Calculated properties

Within transition-state theory on ωB97M-V//r2SCAN+rVV10, the reaction SiCl4 → SiCl3* + Cl* on a-SiO₂ in the dried state (surface concentration of free OH: 1.4/nm²) with Si sites that are strained and exposed (1.45 nm² surface unit cell, gas-phase pressure of 10 Pa) (remark: r2SCAN+rVV10 missed its lab check on sticking probabilities; one patch of a glass that a learned potential made; the slab has a lower form; with estimated vibrations) is found to have a lg(k/s⁻¹) for the reaction starting from the adsorbed state, 250 °C of 2.2.

The reaction [C2H5S]* + HfCp(NMe2)3 → NMe2* + [C2H5S]Hf(C5H5)(NMe2)2 (HfCp(NMe2)3 = (cyclopentadienyl)tris(dimethylamido)hafnium) at a full inhibitor layer of ethanethiol (bound by EtSH → C2H5S* + ½ H2; 6.3 per nm²) on bare Ru(0001) slab (1.57 nm² surface unit cell, gas-phase pressure of 10 Pa) was studied in transition-state theory on optB88-vdW//r2SCAN+rVV10 (remark: not checked against measurements; a structure isn't fully relaxed; an inhibitor lifts off the surface, over an unknown barrier; from a constrained structure, not a true saddle; with estimated vibrations), where its lg(k/s⁻¹) for the reaction starting from the adsorbed state, 250 °C equals -39.9.

The reaction N-H* + RuO4 → N-RuO3(OH)* on β-phase Si₃N₄ (0001) facet with areal densities [Si-H] = 6.0 nm⁻² and [NH] = 6.0 nm⁻² (1.50 nm² surface unit cell, gas-phase pressure of 10 Pa) was studied in transition-state theory on HSE06-D3(BJ)//r2SCAN+rVV10 (remark: r2SCAN+rVV10 missed its lab check on sticking probabilities; an electron probably moves on adsorption; with estimated vibrations), where its lg(k/s⁻¹) for the reaction starting from the adsorbed state, 250 °C equals -2.6.

The reaction Hf(NMe2)4 → Hf(NMe2)3* + NMe2* (Hf(NMe2)4 = tetrakis(dimethylamido)hafnium) at a full inhibitor layer of acetylacetone (enol) (bound by Hacac → C5H7O2* + ½ H2; 3.3 per nm²), less one molecule per cell, on bare Mo(110) (1.54 nm² cell, gas at 10 Pa) was studied in transition-state theory on optB88-vdW//r2SCAN+rVV10 (remark: not checked against measurements; an unconfirmed saddle; with estimated vibrations), where its lg(k/s⁻¹) for the reaction starting from the adsorbed state, 250 °C equals -3.6.

The reaction Hf(MeCp)2Me(OMe) → Hf(MeCp)2(OMe)* + Me* (Hf(MeCp)2Me(OMe) = methoxo(methyl)bis(methylcyclopentadienyl)hafnium) at a full inhibitor layer of acetic acid (bound by AcOH → C2H3O2* + ½ H2; 6.7 per nm²), less one molecule per cell, on bare Cu(111) (1.48 nm² cell, gas at 10 Pa) was studied in transition-state theory on optB88-vdW//r2SCAN+rVV10 (remark: not checked against measurements; an unconfirmed saddle; the inhibitors move aside, over an unknown barrier; with estimated vibrations), where its lg(k/s⁻¹) for the reaction starting from the adsorbed state, 250 °C equals -2.2.

Within transition-state theory on HSE06-D3(BJ)//r2SCAN+rVV10, the reaction Mo(C6H6)2 → Mo(C6H6)* + C6H6 at a full inhibitor layer of bis(dimethylamino)dimethylsilane (bound by SiMe2(NMe2)2 + H* → SiC4H12N* + C2H7N; 1.8 per nm²) on amorphous Al2O3 with 7.2 OH per nm² (1.11 nm² cell, gas at 10 Pa) (remark: not checked against measurements; from a constrained structure, not a true saddle; one patch of a glass that a learned potential made; the slab has a lower form; with estimated vibrations) is found to have a lg(k/s⁻¹) for the reaction starting from the adsorbed state, 250 °C of -3.2.

The reaction Mo(MeCp)(CO)2(NO) → Mo(MeCp)(CO)2* + NO* (Mo(MeCp)(CO)2(NO) = dicarbonyl(methylcyclopentadienyl)(nitrosyl)molybdenum) on bare TiSi₂(001) in the C54 phase (1.57 nm² surface unit cell, gas-phase pressure of 10 Pa) was studied in transition-state theory on optB88-vdW//r2SCAN+rVV10 (remark: r2SCAN+rVV10 missed its lab check on sticking probabilities; from a constrained structure, not a true saddle; the adsorbed molecule has a nearly broken bond; the slab has a lower form; with estimated vibrations), where its lg(k/s⁻¹) for the reaction starting from the adsorbed state, 250 °C equals 10.8.

Within transition-state theory on optB88-vdW//r2SCAN+rVV10, the reaction Hf(OtBu)4 → Hf(OtBu)3* + OtBu* (Hf(OtBu)4 = tetrakis(tert-butoxo)hafnium) at a full inhibitor layer of acetic acid (bound by AcOH → C2H3O2* + ½ H2; 7.4 per nm²), less one molecule per cell, on bare W(110) slab (1.48 nm² surface unit cell, gas-phase pressure of 10 Pa) (remark: not checked against measurements; from a constrained structure, not a true saddle; the inhibitors move aside, over an unknown barrier; with estimated vibrations) is found to have a lg(k/s⁻¹) for the reaction starting from the adsorbed state, 250 °C of -44.0.

Within transition-state theory on HSE06-D3(BJ)//r2SCAN+rVV10, the reaction BuSH → SBu* + H* (by S-H scission, opening one of the surface's Si-Si bonds; BuSH = butanethiol) on Si(100)-2×1 fully covered by H–Si–Si–OH dimers with the same orientation along the row (1.18 nm² surface unit cell, gas-phase pressure of 10 Pa) (remark: r2SCAN+rVV10 missed its lab check on sticking probabilities; with estimated vibrations) is found to have a lg(k/s⁻¹) for the reaction starting from the adsorbed state, 250 °C of -3.3.

Within transition-state theory on ωB97M-V//r2SCAN+rVV10, the reaction O-H* + HfCp(NMe2)3 → O-Hf(C5H5)(NMe2)2* + HNMe2 (HfCp(NMe2)3 = (cyclopentadienyl)tris(dimethylamido)hafnium) at a full inhibitor layer of hexanethiol (bound by HexSH + OH* → C6H13S* + H2O; 4.2 per nm²), less one molecule per cell, on a-HfO₂ (6.7 OH/nm²) (1.19 nm² surface unit cell, gas-phase pressure of 10 Pa) (remark: not checked against measurements; a surface atom is drawn up, over an unknown barrier; an unconfirmed saddle; one patch of a glass that a learned potential made; with estimated vibrations) is found to have a lg(k/s⁻¹) for the reaction starting from the adsorbed state, 250 °C of -10.6.

Within transition-state theory on optB88-vdW//r2SCAN+rVV10, the reaction BuCN → C5H8N* + H* (by C-H scission, with the H going to the surface's N; BuCN = pentanenitrile) on bare TiN(100) (1.16 nm² cell, gas at 10 Pa) (remark: r2SCAN+rVV10 missed its lab check on sticking probabilities; with estimated vibrations) is found to have a lg(k/s⁻¹) for the reaction starting from the adsorbed state, 250 °C of 2.0.